Calculated properties

low-density non-crystalline InGaZnO4 (mass density 5.53 g/cm³), O atom (neighbours Ga at 1.81 Å (which has 4 O), Zn at 1.92 Å (4 O), In at 2.17 Å (4 O); 3.32 Å from the defect) at an O vacancy (charge 0; the missing O was bonded to 2 In and 1 Ga; nearest metals In at 1.5 Å, Ga at 1.7 Å, In at 2.5 Å, Zn at 3.2 Å and In at 3.5 Å), 1 eV broadening, energy scale calibrated to ZnO's measured peak; r2SCAN with a full core hole (remark: not checked against measurements; a learned potential made the glass); peak cross-section of the O K-edge absorption (1st of 3 peaks) 1.07 Mb; peak cross-section of the O K-edge absorption (2nd of 3 peaks) 0.59 Mb; peak cross-section of the O K-edge absorption (3rd of 3 peaks) 0.53 Mb